Calculated properties

orthorhombic Y5Ni2In4 (space group Pbam, no. 55)
functional: r2SCAN
ħω_p: 2.89 eV
root mean square (RMS) electron velocity on the Fermi surface: 3.43 ×10⁵ m/s
product of electrical resistivity ρ and carrier mean free path λ: 22.6 ×10⁻¹⁶ Ω m²
plasma frequency along the direction where it is lowest: 1.64 eV
largest intraband plasma frequency: 4.06 eV
ρλ along the most favorable axis: 13.1 ×10⁻¹⁶ Ω m²

tetragonal LaY4Al (space group P4/mmm, no. 123)
functional: r2SCAN
ħω_p: 2.31 eV
root mean square (RMS) electron velocity on the Fermi surface: 3.01 ×10⁵ m/s
product of electrical resistivity ρ and carrier mean free path λ: 30.3 ×10⁻¹⁶ Ω m²
plasma frequency along the direction where it is lowest: 1.39 eV
largest intraband plasma frequency: 2.65 eV
ρλ along the most favorable axis: 23.7 ×10⁻¹⁶ Ω m²

tetragonal Ti3VRu2 (space group P4/mmm, no. 123)
functional: r2SCAN
ħω_p: 3.28 eV
root mean square (RMS) electron velocity on the Fermi surface: 3.21 ×10⁵ m/s
product of electrical resistivity ρ and carrier mean free path λ: 19.8 ×10⁻¹⁶ Ω m²
plasma frequency along the direction where it is lowest: 3.01 eV
largest intraband plasma frequency: 3.41 eV
ρλ along the most favorable axis: 18.2 ×10⁻¹⁶ Ω m²

orthorhombic MgPdAl2 (space group Pnma, no. 62)
functional: r2SCAN
ħω_p: 2.82 eV
root mean square (RMS) electron velocity on the Fermi surface: 5.02 ×10⁵ m/s
product of electrical resistivity ρ and carrier mean free path λ: 34.1 ×10⁻¹⁶ Ω m²
plasma frequency along the direction where it is lowest: 2.73 eV
largest intraband plasma frequency: 2.92 eV
ρλ along the most favorable axis: 31.9 ×10⁻¹⁶ Ω m²

hexagonal Y3Mg3Rh2Cu (space group P-62m, no. 189)
functional: r2SCAN
ħω_p: 3.34 eV
root mean square (RMS) electron velocity on the Fermi surface: 3.81 ×10⁵ m/s
product of electrical resistivity ρ and carrier mean free path λ: 19.3 ×10⁻¹⁶ Ω m²
plasma frequency along the direction where it is lowest: 2.80 eV
largest intraband plasma frequency: 4.22 eV
ρλ along the most favorable axis: 11.6 ×10⁻¹⁶ Ω m²

monoclinic Sc6Ge2Te3S (space group C2/m, no. 12)
functional: r2SCAN
ħω_p: 3.17 eV
root mean square (RMS) electron velocity on the Fermi surface: 4.84 ×10⁵ m/s
product of electrical resistivity ρ and carrier mean free path λ: 25.0 ×10⁻¹⁶ Ω m²
plasma frequency along the direction where it is lowest: 2.26 eV
largest intraband plasma frequency: 3.55 eV
ρλ along the most favorable axis: 19.4 ×10⁻¹⁶ Ω m²

orthorhombic PdZnAl3 (space group Cmce, no. 64)
functional: r2SCAN
ħω_p: 5.29 eV
root mean square (RMS) electron velocity on the Fermi surface: 7.96 ×10⁵ m/s
product of electrical resistivity ρ and carrier mean free path λ: 15.1 ×10⁻¹⁶ Ω m²
plasma frequency along the direction where it is lowest: 4.56 eV
largest intraband plasma frequency: 6.37 eV
ρλ along the most favorable axis: 11.1 ×10⁻¹⁶ Ω m²

tetragonal Mn2Fe2Ni2GaAl (space group P-4m2, no. 115)
functional: r2SCAN
ħω_p: 3.51 eV
root mean square (RMS) electron velocity on the Fermi surface: 3.19 ×10⁵ m/s
product of electrical resistivity ρ and carrier mean free path λ: 13.7 ×10⁻¹⁶ Ω m²
plasma frequency along the direction where it is lowest: 3.50 eV
largest intraband plasma frequency: 3.54 eV
ρλ along the most favorable axis: 13.6 ×10⁻¹⁶ Ω m²